Computed values

antiperovskite Ca3OSn (Pm-3m, #221), point defect Bi_Sn, 1/8 substitution; r²SCAN+D3(BJ)-ATM (remark: doubtful); total spin magnetic moment of the cell: 0.400 Bohr magnetons; largest local spin magnetic moment μ_spin: 0.007 Bohr magnetons
SrAl (Cmcm), Cd substituting for Al (4-fold site), 1 in 16; HSE06; ΔE_sub: -0.24 eV
Ni3O8Pt (P-3m1, #164); HSE06 (remark: doubtful: it includes the strain energy of another functional's geometry); energy relative to the composition-weighted average of NiO2 and PtO2 in their P-3m1 forms: 26.55 meV/atom
C3Hf4O2Zr2 (C2, #5); MACE-MPA-0 (machine-learned potential); bulk elastic modulus: 199 GPa
In2PdSn4Sr2 (I4/mmm, #139); vdW-DF-C09 (remark: doubtful: it includes the strain energy of another functional's geometry); E_form: -0.51 eV per atom
Ge2SiTi3Zr3 (P31m, #157); PBEsol; D(E) averaged from about 0.4 eV below to about 0.4 eV above E_F: 0.733 states/eV per atom
YPtAu2 (I-4m2), neutral Y-on-Au antisite (site 2 of 2), 36-atom cell; r²SCAN+SOC; D(E) averaged from about 0.4 eV below to about 0.4 eV above E_F: 0.350 states/eV per atom
AlSbO4 (Pnc2); r2SCAN; lattice parameter a: 4.881 Å; cell parameter along the b axis: 4.487 Å; unit-cell edge length c: 5.513 Å; theoretical density: 5.851 g cm⁻³; average nearest-neighbor distance ⟨d_NN⟩: 1.902 Å; mean bond length at the Al site for 6-fold coordination: 1.932 Å
HfN7Zr6 (C2/m, #12), neutral point defect O_i, 28-atom supercell; r2SCAN; D(E) averaged from about 0.4 eV below to about 0.4 eV above E_F: 0.273 states/eV per atom
AgF4Sc (P21/c, #14); r²SCAN+D3(BJ) (remark: doubtful: it includes the strain energy of another functional's geometry); E_form: -3.21 eV per atom
AgCl3Na2 (C2/m, #12); MACE-MPA-0 (machine-learned potential); bulk elastic modulus: 27 GPa
C2N2Ta3W (Pmm2, #25); r2SCAN; lattice parameter a: 2.868 Å; cell parameter along the b axis: 2.952 Å; unit-cell edge length c: 10.26 Å; theoretical density: 14.89 g cm⁻³; average nearest-neighbor distance ⟨d_NN⟩: 2.216 Å; mean bond length at the W site for 6-fold coordination: 2.216 Å
Ba2MgSn6(10-10) surface (P-3m1, #164), slab thickness = 12.0 Å; PBEsol; WF: 2.96 eV
Fe3Ta2V(10-10) surface (P63/mmc, #194), slab thickness = 12.6 Å; r2SCAN (remark: doubtful); WF: 4.37 eV
Ag4GaSn (C2/m, #12), neutral point defect V_Ag (next to 7 Ag, 1 Ga and 4 Sn), 24-atom supercell; HSE06; D(E) averaged from about 0.4 eV below to about 0.4 eV above E_F: 0.246 states/eV per atom
Al2AsInP2(100) surface (I-4m2, #119), slab thickness = 6.0 Å; HSE06; average nearest-neighbor distance ⟨d_NN⟩: 2.408 Å; slab thickness d between the centres of the outermost atoms: 4.481 Å; shortest interatomic contact: 2.354 Å
C4Nb4Ti (I4/m, #87), point defect Si_C, 1/16 substitution; r2SCAN; ΔE_sub: 3.28 eV
hexagonal BaTiO3 (P63/mmc); HISS; calculated largest energy gap near the Fermi level: 4.119 eV; calculated occupied-unoccupied gap: 4.119 eV [experiment: BaTiO3 (P4mm): band gap = 3.1 eV (undoped, approximate)]
phi-AgIn2, point defect Mo_In, 1/16 substitution; PBEsol; ΔE_sub: 2.60 eV
TaAu4 (I4/mmm), (110) surface, 6.2 Å film; HSE06; calculated energy gap: 0.00 eV
GeMg6Si3 (Amm2, #38); LAK (remark: doubtful: it includes the strain energy of another functional's geometry); energy relative to the composition-weighted average of Mg3Si2 and Mg3Ge2 in their P4/mbm forms: 3.305 meV/atom
AgGaAl5 (P4/mmm), neutral Ga vacancy, 28-atom cell; rMS-RPBEl; D(E) averaged from about 0.4 eV below to about 0.4 eV above E_F: 0.436 states/eV per atom
Al2As3In4P3 (R3, #146), neutral point defect P_As (site 2 of 3), 24-atom host supercell, chemical potentials taken from the elemental phases; SOGGA; energy of formation: -0.13 eV
GaHRbSb(11-20) surface (P3m1, #156), slab thickness = 8.7 Å; HSE06; slab thickness d between the centres of the outermost atoms: 8.817 Å; shortest interatomic contact: 1.598 Å